DFT results

| Crystal | Space group | System | lab value | Functional | Remark | Result |
|---|---|---|---|---|---|---|
| YCuSb | P-6m2 | - | - | r²SCAN | - | B0 81 GPa |
| ZrVIr | Amm2 | (101) surface plane | - | r²SCAN | - | surface energy 2.63 J/m2 |
| NaLa4Rh6Ga6 | Im-3m | - | - | r²SCAN | - | net magnetization 0.00 Bohr magnetons per atom |
| Hf11SnN16 | P-4 | - | - | r²SCANh | - | theoretical Eg^SOC 2.20 eV; ρ 12.59 g/cm3; formation energy ΔEcp relative to the most competing phases 147 meV/atom |
| (As4S6)(S8)3 | R3 | - | - | r²SCAN+rVV10 | - | net magnetization 0.00 Bohr magnetons per atom |
| MnTiN2 | P2/c | (10-1) surface plane, slab: large | - | r²SCAN | - | energy of fluorine adsorption with the regularized-restored SCAN (r²SCAN) functional -1.15 eV |
| Y2BiGaO7 | P-1 | - | - | r²SCAN | - | ρ 6.57 g/cm3; cohesive energy of the solid 5.57 eV atom⁻¹ |
| Ba16Hf8S35 | P1 | - | - | r²SCAN+rVV10 | - | relative area of the most exposed facet family in the Wulff construction 54 % |
| Ca17CuMo5ReO36 | P1 | (1-12) surface | - | r²SCAN | - | surface energy 0.99 J/m2 |
| MgZnGa2S5 | Pm | - | - | HSE | - | net magnetization 0.00 Bohr magnetons per atom |
| Ti4Cu15O | P-3 | no spin | - | r²SCAN | - | formation enthalpy -0.24 eV atom⁻¹ |
| MgHf(BO3)2 | R-3 | - | - | r²SCAN+rVV10 | - | mean atomic volume 9.7 Å³ per atom |
| FeTi3O7 | P-1 | - | - | r²SCAN | - | overpotential for water oxidation to O₂ 1.09 V; ΔG(OH* → O*) 1.20 eV; absolute deviation of ΔG_O − ΔG_OH from 1.6 eV 0.40 eV |
| WTcIr2 | Cmcm | - | - | r²SCAN | - | B0 365 GPa |
| HgZnBeTe3 | Imm2 | - | - | r²SCAN+rVV10 | - | ρ 6.47 g/cm3; formation energy ΔEcp relative to the most competing phases 39 meV/atom; cohesive energy of the solid 2.65 eV atom⁻¹ |
| triclinic Mg2B2O5 | - | - | density 2.92 g/cm³ (triclinic) | HSE | - | theoretical smallest direct gap 7.24 eV; ρ 2.91 g/cm3; formation energy ΔEcp relative to the most competing phases -11 meV/atom |
| VMo2B4 | Immm | - | - | r²SCAN | - | ρ 7.34 g/cm3; formation energy ΔEcp relative to the most competing phases 24 meV/atom; cohesive energy of the solid 6.42 eV atom⁻¹; electronic DOS g(EF) 0.34 per eV per atom |
| Bi2O3 | Fd-3m | - | Bi2O3 (P21/c): formation enthalpy -573.9 kJ/mol, or -1.19 eV/atom | r²SCAN+rVV10 | - | formation enthalpy -1.30 eV atom⁻¹ |
| Mg2PtCu3 | R-3m | - | - | r²SCAN | - | B0 124 GPa |
| WSi2O6 | Pbcn | - | - | r²SCAN+U | - | mean atomic volume 11.9 Å³ per atom |
| Zr2TeI2 | Cm | - | - | rev-vdW-DF2 | - | mean atomic volume 28.9 Å³ per atom |
| Ag15Cd4O20 | R3 | - | - | r²SCAN | - | mean atomic volume 13.4 Å³ per atom |
| SnGeSe2 | R3m | - | - | optB86b-vdW | - | net magnetization 0.00 Bohr magnetons per atom |
| Sc6Nb3C8 | P-31m | - | - | DFT-LDA | - | ρ 5.15 g/cm3; formation energy ΔEcp relative to the most competing phases 30 meV/atom; electronic DOS g(EF) 0.34 per eV per atom |
| Pt2PdSi | Pnma | - | - | r²SCAN | - | ρ 14.79 g/cm3; formation energy ΔEcp relative to the most competing phases 36 meV/atom; cohesive energy of the solid 5.60 eV atom⁻¹; electronic DOS g(EF) 0.24 per eV per atom |
| ScPt6Zn | P4/mmm | (112) surface | - | r²SCAN | - | surface energy 1.79 J/m2 |
| CuReO4 | P-43m | - | - | r²SCAN+U+rVV10 | - | rigidity modulus 20 GPa; Young's modulus of elasticity 56 GPa |
| FeB | Pccn | (001) surface plane | - | PET-MAD, on structures that it relaxed and DFT didn't | on (001), next to B and Fe | MLIP energy of adjacent coadsorbed H2 fragments (MLIP-relaxed structures) -0.34 eV |
| Ba2CoSbO6 | C2/m | neutral missing oxygen atom, O-rich | - | r²SCAN+U | - | E_f 2.24 eV |
| Mg3Sc2GeS4 | C2/m | (40-1) surface plane | - | r²SCAN | - | surface energy 0.54 J/m2 |
| Sr2ZrGeO6 | Pnma | - | - | HSE | - | theoretical smallest direct gap 5.24 eV; theoretical Eg^SOC 5.24 eV |
| Ti5Si2As2 | Cmce | - | - | r²SCAN | - | formation enthalpy -0.97 eV atom⁻¹ |